{"compound": "Zr₂Ir₃CuSi₄", "space_group": "P4̄m2", "system": "+3% biaxial strain in (001), no Poisson relaxation", "method": "PBEsol", "calculated band gap [eV]": 0.00}
{"compound": "VOCl", "system": "ultrathin sheet", "method": "BLYP", "work function [eV]": 5.16}
{"compound": "NpCuPO", "space_group": "P4/nmm", "method": "MACE-MPA-0 (machine-learned potential)", "formation energy [eV per atom]": -1.61}
{"compound": "Li2Al2SiS6", "space_group": "Cc", "system": "on the lattice of Li2Ga2SiS6", "method": "PBEsol", "remark": "doubtful", "hole mass (harmonic mean over directions) [m_e]": 0.895}
{"compound": "Ca2YS3", "space_group": "P-3m1", "method": "LDA", "bulk modulus [GPa]": 80}
{"compound": "TaPt₆Ge", "space_group": "P4/mmm", "method": "PBEsol", "remark": "without LO-TO splitting", "highest zone-center phonon [cm⁻¹]": 179}
{"compound": "Nb₆MoPd", "space_group": "Cmmm", "method": "MACE-MPA-0 (machine-learned potential)", "formation energy [eV per atom]": -0.11}
{"compound": "Ag3POTe3", "space_group": "Cm", "method": "HSE06", "calculated band gap [eV]": 0.89}
{"compound": "MoCl₆", "space_group": "P3̄1m", "method": "evGW0@r2SCAN", "calculated smallest direct gap [eV]": 3.060}
{"compound": "InTe2", "space_group": "C2/m", "method": "vdW-DF2", "remark": "doubtful: this method may have relaxed the cell to another structure than the given one", "formation energy [eV per atom]": -0.17}
{"compound": "Mg₂CdSnSe₄", "space_group": "C2", "method": "PBEsol", "volume [Å³ per atom]": 22.5}
{"compound": "Al4GaN5", "space_group": "I-4", "method": "r²SCAN", "calculated band gap [eV]": 3.96}
{"compound": "HgCl₂", "space_group": "Fm3̄m", "method": "r2SCAN+D3(BJ)", "remark": "doubtful: two programs disagree under rev-vdW-DF2", "energy relative to the Pnma structure [meV/atom]": 229.2}
{"compound": "Hf₄Se₃S", "space_group": "C2", "method": "r²SCAN", "mean distance from the Hf site to its 6 nearest neighbours [Å]": 2.684}
{"compound": "CuBiO₂", "space_group": "P6₃/mmc", "method": "MACE-MPA-0 (machine-learned potential)", "lowest optical phonon at the zone centre (negative if imaginary) [cm⁻¹]": 24.68}
{"compound": "SnMnO₄", "space_group": "P2₁/c", "method": "r²SCAN", "mean distance from the Sn site to its 6 nearest neighbours [Å]": 2.050}